First-principles data

Within PBE, the (001) surface plane of FeB-type HfSi (Pnma) (5.2 Å film) is found to have a density of states within about 0.2 eV of the Fermi level of 0.921 states/eV per atom. Within PBEsol, the (10-10) surface plane of hexagonal Si2CGe (P6_3mc) (14.7 Å film) is found to have a density of states within about 0.2 eV of the Fermi level of 0.227 states/eV per atom. The (100) surface plane of orthorhombic BiInNi2 (Pmn2_1) (4.1 Å film) was studied in vdW-DF-cx, where its density of states within about 0.2 eV of the Fermi level equals 0.821 states/eV per atom. Within LDA, the (010) surface plane of orthorhombic RuZrP (7.7 Å film) is found to have a density of states within about 0.2 eV of the Fermi level of 0.716 states/eV per atom. Within PBE, L12 Co3Nb (Pm-3m) is found to have a density of states within about 0.2 eV of the Fermi level of 0.963 states/eV per atom and a mean Fermi velocity of 2.689 10⁵ m/s. The (10-10) surface plane of L11 CuNi (5.7 Å film) was studied in LDA, where its density of states within about 0.2 eV of the Fermi level equals 1.296 states/eV per atom. orthorhombic MoW2 (Cmmm) was studied in PBEsol, where its density of states within about 0.2 eV of the Fermi level equals 0.528 states/eV per atom. Within PBE, the (100) surface plane of monoclinic BiAs (C2/m) (10.8 Å film) is found to have a density of states within about 0.2 eV of the Fermi level of 0.141 states/eV per atom.